First-principles data

| Formula | Symmetry | Case | Method | Remark | Work function [eV] |
|---|---|---|---|---|---|
| Mg2RhSi | P63/mmc | (10-10) surface, 7.2 Å film | HISS | - | 3.73 |
| MnSeTe | P3m1, no. 156 | atomically thin sheet, thickness of 2 layers | DFT-HSE06 | doubtful | 4.86 |
| ErFe2B2 (100) | I4/mmm, no. 139 | film thickness 3.6 Å | TM | - | 3.14 |
| TaVRuAl | F-43m | (110) surface, 4.4 Å film | v2-sregTM | - | 4.49 |
| Ti5Ge (100) | Cmmm, no. 65 | film thickness 5.8 Å | r2SCAN+SOC | - | 3.89 |
| YPtAg2 | I4/mmm | (100) surface, 4.0 Å film | N12 | - | 3.07 |
| Sc4Te4Se (110) | C2/m, no. 12 | film thickness 7.5 Å | DFT-PBEsol | - | 3.89 |
| VMo4Si3 | - | slab model of the (101) surface, ~11 Å thick, indexed on the ordered crystal's axes, outermost Mo replaced by W | HISS | - | 4.45 |